DFT results

DFT-r2SCAN predicts that Ti4Si3Ge (No. 10) (under biaxial strain of +1% in the (100) plane) has a near-Fermi-level density of states (DOS, window half-width ≈ 0.2 eV) of 0.487 states/eV per atom, a strain-induced change in total energy of 2.188 meV per atom and a mean in-plane normal stress in the tension-positive convention of 2.374 GPa. DFT-r2SCAN predicts that Sr2GaMnO5F (Pmmm) (+3% shear strain between [100] and [001]) (remark: not the ground state; doubtful) has a near-Fermi-level density of states (DOS, window half-width ≈ 0.2 eV) of 0.041 states/eV per atom and a spin polarization ratio near the Fermi energy of -13.52 %. DFT-r2SCAN gives Ni3Ag3Sn2 (No. 99) (at a pressure of 6 GPa) a near-Fermi-level density of states (DOS, window half-width ≈ 0.2 eV) of 0.513 states/eV per atom. TPSS gives Pd2NiSn (No. 59) a near-Fermi-level density of states (DOS, window half-width ≈ 0.2 eV) of 0.491 states/eV per atom. PBE+D3(BJ) gives HfZrNbN3 (No. 156) a near-Fermi-level density of states (DOS, window half-width ≈ 0.2 eV) of 0.358 states/eV per atom. rev-vdW-DF2 gives HfPdSe4 (No. 10) a near-Fermi-level density of states (DOS, window half-width ≈ 0.2 eV) of 0.273 states/eV per atom. DFT-PBEsol gives Cu4SbAs (No. 99) (uniaxially strained by +2% along [100]) a near-Fermi-level density of states (DOS, window half-width ≈ 0.2 eV) of 0.316 states/eV per atom, a strain-induced change in total energy of 2.049 meV per atom and an axial stress under uniaxial loading (tensile positive) of 2.265 GPa. rSCAN predicts that orthorhombic platinum silicide (No. 62) (uniaxially strained by +2% along [010]) has a near-Fermi-level density of states (DOS, window half-width ≈ 0.2 eV) of 0.209 states/eV per atom. DFT-PBEsol predicts that Ti2Ta2NbCo5 (No. 123) (under biaxial strain of -1.5% in the (110) plane) has a near-Fermi-level density of states (DOS, window half-width ≈ 0.2 eV) of 1.153 states/eV per atom and a mean in-plane normal stress in the tension-positive convention of -3.118 GPa. DFT (LDA) predicts that Hf2Zr2C3N (R-3m) has a near-Fermi-level density of states (DOS, window half-width ≈ 0.2 eV) of 0.170 states/eV per atom. GFN1-xTB (tight binding) predicts that NbMoS2Se2 (No. 156) (under biaxial strain of -1.6% in the (0001) plane) has a near-Fermi-level density of states (DOS, window half-width ≈ 0.2 eV) of 0.750 states/eV per atom, a strain-induced change in total energy of 4.081 meV per atom and a mean in-plane normal stress in the tension-positive convention of -2.459 GPa. DFT-PBE predicts that antiperovskite Cr3GaN (Pm-3m) (+3% uniaxial strain along [111], other dimensions held) has a near-Fermi-level density of states (DOS, window half-width ≈ 0.2 eV) of 1.095 states/eV per atom, a strain-induced change in total energy of 10.04 meV per atom and an axial stress under uniaxial loading (tensile positive) of 9.486 GPa. DFT-PBEsol predicts that Fe2CoNi (Fm-3m) (at 6 GPa) has a near-Fermi-level density of states (DOS, window half-width ≈ 0.2 eV) of 1.415 states/eV per atom, a spin polarization ratio near the Fermi energy of -79.99 % and a max. atomic spin moment ms of 2.683 μ_B. DFT-PBE predicts that HgZn2PAs (No. 99) has a near-Fermi-level density of states (DOS, window half-width ≈ 0.2 eV) of 0.347 states/eV per atom. DFT-r2SCAN predicts that TaWCSi (No. 160) (under biaxial strain of -1% in the (0001) plane) has a near-Fermi-level density of states (DOS, window half-width ≈ 0.2 eV) of 0.688 states/eV per atom and an average electron speed at the Fermi level of 4.372 10⁵ m/s. DFT-PBE predicts that TaSiCSn (Pmm2) (-0.5% uniaxial strain along [001]) has a near-Fermi-level density of states (DOS, window half-width ≈ 0.2 eV) of 0.629 states/eV per atom.